Formula, Space group, Theory, Result
orthorhombic Ga1 Pr1 Te2(010) slab, Pmc2₁, r2SCAN+rVV10, γ_surf 0.6 J m⁻²
Fe8C, I4/mmm, r²SCAN, theoretical density 7.60 g cm⁻³; energy above the lowest-energy combination of other phases 54 meV/atom; cohesion energy 4.94 eV per atom; N(EF) 0.46 per eV per atom